Calculated properties

Compound & Case & Functional & Remark & Result \\
\hline
isolated Co adatom on Mo(110) whose top layer contains Cr at a fraction of 1/4 & - & RPBE & the same calculation in r2SCAN+rVV10 missed its lab check on metal adatoms; functionals disagree on its spin; the added element's arrangement is assumed & adsorption energy relative to the free atom (negative = bound) -4.040 eV \\
Ru(DMPD)(EtCp)/O3 thermal ALD process for Ru on Ru(10-15) & doses: 10 Pa for 2 s then 100 Pa for 10 s, with 5 s purges, dmpd: 2,4-dimethylpentadienyl & a mean-field microkinetic model on r2SCAN+rVV10//rev-vdW-DF2 (worse than guessing on published processes) & this model missed its lab check; every site acts as a step edge in the model; the precursor already loosens a ligand as it lands; the model has no sink for the precursor's carbon, so any that stays limits growth; saturation is unsure, as dense layers rebuild the surface; no growth of Ru, with solid RuO2 favoured; that may be false, as this functional puts deposition too far uphill & net Ru atom uptake per ALD cycle at 100 °C 0.00 atoms/nm² \\